Formula; Symmetry; Method; Remark; Formation energy [eV/atom]; observed
TiSi; Cmmm, No. 65; DFT (PBE); -; -0.53; TiSi (Pnma): formation enthalpy = -39.2 kcal/mol (298 K)
SnSSe; Cc, No. 9; DFT (PBEsol); doubtful: it includes the strain energy of another functional's geometry; -0.28; -
MoHfCN; P3m1, No. 156; PET-OMat-S (machine-learned potential); -; -0.69; -
Zr2SrCaO6; Cmmm, No. 65; MS2; doubtful: it includes the strain energy of another functional's geometry; -3.44; -